trigonal GaIn2As2Sb (P3m1, No. 156), (11-20) facet, 4.3 Å thick film by r²SCAN+D4 -> E_vac − E_CBM 3.61 eV
α-cristobalite SiO2 (P41212), (001) surface, 5.2 Å film by HSEsol -> E_vac − E_CBM 3.83 eV [experiment: SiO2 (phase not stated): electron affinity 0.9 eV]
SrZn2Sb2 (P-3m1), (11-20) surface, 4.5 Å film by DFT-PBEsol -> E_vac − E_CBM 3.07 eV
rhombohedral AsSbSTe2 (R3m, No. 160), ultrathin sheet, 3-layer by PBE+D3(BJ) (remark: doubtful) -> E_vac − E_CBM 4.07 eV
hexagonal CdSe, (10-10) facet, 11.4 Å thick film by DFT (LDA) -> E_vac − E_CBM 4.96 eV [experiment: CdSe (wurtzite, P63mc): electron affinity 4.95 eV (300 K)]
rhombohedral Sb2Se3 (R-3m), sheet, 1 layer by r²SCAN+D3(BJ) -> E_vac − E_CBM 4.79 eV [experiment: Sb2Se3 (Pnma): electron affinity 4.15 eV]
trigonal AlGaAsSb (P3m1, No. 156), (11-20) facet, 4.2 Å thick film by DFT-PBE -> E_vac − E_CBM 3.71 eV
tetragonal Bi2O2Te (I4/mmm, No. 139), (1 0 1) facet, 11.4 Å thick film by DFT-r2SCAN -> E_vac − E_CBM 3.27 eV